| Compound | Space group | System | Method | Remark | Result |
|---|---|---|---|---|---|
| Rh adatom on the Si-terminated (011) facet of RhSi in the MnP structure type, with lattice parameters b < a < c and 7.6 Cl atoms per nm² preadsorbed | - | 1.58 nm² cell | r²SCAN+rVV10//rev-vdW-DF2 | the same calculation in rev-vdW-DF2 missed its lab check on clean surfaces; the surface itself rearranges | formation energy, Rh(s) reference 0.22 eV; adsorption energy difference from the bare surface (positive if weaker) -0.54 eV |
| RhAl | Pm-3m, #221 | in tension along [110], other stresses relaxed | DFT-PBEsol | - | true stress at 1% tensile strain 2.91 GPa; true stress at 2.5% tensile strain 7.04 GPa; true stress at 5% tensile strain 13.2 GPa; true stress at 7.5% tensile strain 18.5 GPa |